Calculated properties

With r²SCAN molecular dynamics, we obtain for the recoil ejection of H from the surface of monoclinic HfO2(-111), initially bare, with 0.8 HBr per nm² added (single trajectory, H bonded to 1 surface O atom and 0.39 Å lower than the highest atom, given 5.704 eV of kinetic energy along the outward normal, 1.31 nm² supercell, T = 0 K) an upward displacement of the H atom at 1.74 fs of 0.53 Å, an upward displacement of the H atom at 4.18 fs of 1.03 Å, an upward displacement of the H atom at 9.28 fs of 1.52 Å and an upward displacement of the H atom at 18.51 fs of 2.04 Å.